Computed values

amorphous Ga₂O₃, O atom (bonded to 3 Ga; 2.88 Å from the defect) at interstitial H (charge -1; as a hydroxyl; nearest metals Ga at 2.6 Å, Ga at 2.6 Å, Ga at 2.8 Å, Ga at 2.9 Å and Ga at 3.1 Å)
functional: DFT-r2SCAN
remark: such values missed their lab check; a learned potential made the glass; metals trap two of the electrons, and in HSE06 such forms are almost never as stable as charge +1; includes a lasting rearrangement of the glass; the sign means little, as η is near 1
electric quadrupole coupling constant C_Q of the O-17 nucleus: 5.39 MHz
η (EFG): 0.91

perovskite SrTiO3, (111) film at -3% biaxial strain, space group C2/m, pseudocubic axes a ≤ b ≤ c, single domain at 0 K and fixed strain
functional: DFT (LDA)
remark: the same calculation in r2SCAN+rVV10 missed its lab check; functionals disagree over twofold along one direction; omits the quantum motion that keeps real SrTiO3 non-polar
Tr(ε_static)/3: 149
zero-frequency dielectric constant for E ⊥ film plane: 186
ε_s along a: 143
static dielectric constant along b: 152
static permittivity ε_c: 152